DFT results

Compound, System, Functional, Remark, Excess energy over a mechanical mixture of 0.75 perovskite CaTiO3 and 0.25 perovskite BiScO3 [meV per formula unit]
8-formula-unit CaTiO3 perovskite supercell with 2 Bi substituted for Ca and 2 Sc for Ti, "one quasi-random cell, stress-free", HSE06 on r2SCAN+rVV10 geometries, not checked against measurements; the perovskite cell's tilts and polarity may come from its cation order, 93.4